rev-vdW-DF2 predicts that the surface reaction HfH(NH)F_ads → HfH(NH)_ads + F_ads on HfN(100), Hf/N termination has a breaking Hf-F bond distance at the TS of 3.61 Å, a ν‡ (magnitude of the imaginary frequency, fixed slab) of 96 1/cm, a Bader charge on the adsorbate in the transition state (net) of -1.28 e and a ZPE correction to the forward barrier of -0.04 eV.